Simulation summary

ScNb5C6 in No. 12 | DFT (r2SCAN) | bulk modulus K 289 GPa
MnGaB in Cmmm | DFT (r2SCAN) (remark: metallic, and in good metals electrons carry most of the heat) | Pugh's ratio B/G 1.34 | longitudinal wave speed cL 6.20 km s⁻¹ | speed of sound (transverse waves) 3.79 km s⁻¹ | average sound velocity 4.19 km s⁻¹ | θ_Debye 549 K | minimum lattice contribution to the thermal conductivity 1.5 W/mK
Sc2NbNi9 in No. 123 | DFT (r2SCAN) | real part ε1 of the complex permittivity for 633 nm light 4.0 | imaginary dielectric function ε2(633 nm) 41
Ca3Zn4Ga4 in Immm | DFT (r2SCAN) | λ_dip (reflectance) 460 nm | reflectivity at the dip 39 %
Co5Zn in No. 189 | DFT (r2SCAN) | volume per atom 11.0 A^3/atom
C8H12N2S2Zn2 in No. 36 | r2SCAN+rVV10 shifted to the HSE06 gap | long-wavelength index of refraction 1.94 | electronic part of the relative permittivity (εel) 3.76 | n at 589 nm 1.99 | birefringence in the long-wavelength limit 0.132 | birefringence at 589 nm 0.146 | reciprocal dispersive power 26
TiPt4Al3 in Pmma | DFT (r2SCAN) | unscreened free-carrier plasma energy ħω_p 3.16 eV | unscreened plasma energy (minimum over polarisation directions) 2.18 eV | energy of the lowest plasmon mode 18.70 eV | αs (opaque sample) 42 % | VLT (10 nm film) 23 % | width of the energy range where the principal components of Re ε differ in sign 0.00 eV
Ni5GeSe2 in No. 139 | r2SCAN+rVV10 | volume dependence of the magnetic moment, ∂ln m/∂ln V 2.31 | bulk modulus of elasticity 55.2 GPa